Simulation summary

Within PW6B95-D3(BJ)//ωB97X-D3(BJ), the abstraction SiH(CH3)3(g) + F(g) → SiH(CH2)(CH3)2(g) + HF(g) is found to have a H(products) − H(reactants) at 298 K of -136.9 kJ mol⁻¹.